DFT results

According to DFT (LDA), P incorporated on the Ge sublattice in ordered Si₁.₅Ge₀.₅C (I4̄m2) (1 out of 5) has an energy of substitution of -0.82 eV.
At the DFT-PBE level, In incorporated on the Ge sublattice (next to 4 Ge) in SnGe₂ (P3m1) (1 out of 16) (remark: doubtful: it includes the strain energy of another functional's geometry) shows an energy of substitution of 0.17 eV.
According to r2SCAN+rVV10, Ti incorporated on the Hf sublattice in ordered Hf₀.₅Zr₀.₅SeTe (P3̄m1) (1 out of 4) (remark: doubtful: it includes the strain energy of another functional's geometry) has an energy of substitution of 0.43 eV.
At the MACE-MPA-0 (machine-learned potential) level, Ge substituting for Sb in Ga4PAs2Sb (R3m) (1 in 4) shows an energy of substitution of 0.15 eV.